Computed values

With PBEsol on HSE06 geometries, we obtain for a Re substitutional on Mg in B1 magnesia (charge +2, spin 3/2, about Oh symmetry, nucleus: Mg with 6 O at 2.05 to 2.15 Å, 3.04 Å from the atom with the most spin, mean of 12 alike) an e²qQ/h for ²⁵Mg of -2.12 MHz and a ∫(ρ↑ − ρ↓) dV over the atom's Voronoi cell of 0.005 electrons.
With HSE, we obtain for Mg on Si's site next to interstitial C in 4H-SiC in P63mc (4H polytype, charge +1, spin 1/2, on the quasi-cubic site of Si, about Cs symmetry, nucleus: Mg with 5 C at 1.89 to 2.11 Å and 3 Si at 2.32 to 2.55 Å, part of the defect, 1.91 Å from the atom with the most spin) an e²qQ/h for ²⁵Mg of -26.4 MHz, a quadrupole asymmetry parameter of 0.53, a ∫(ρ↑ − ρ↓) dV over the atom's Voronoi cell of 0.022 electrons, a site-projected net spin of s character (PAW sphere) of 0.002 electrons, an integrated p spin density inside the atomic PAW sphere of 0.007 electrons and a d-orbital spin population in the atom's PAW sphere of 0.008 electrons.